DFT results

## α-cristobalite SiO₂(101) with 4.9 Q3 silanols (single Si-OH) per nm², reaction O-AlMeCl* + H2O → O-AlCl(OH)* + CH4 (co-reactant's ligand exchange; following O-H* + AlMe2Cl → O-AlMeCl* + CH4; the grafted Al is bonded to one O and one OH of the surface), 1.63 nm² cell
ωB97M-V//r²SCAN+rVV10 results
remark: r2SCAN+rVV10 missed its lab check on barriers
activation barrier (from the adsorbed state): 1.35 eV
transition-state energy (relative to the separated reactants): 0.31 eV
reverse barrier (from the adsorbed products): 1.89 eV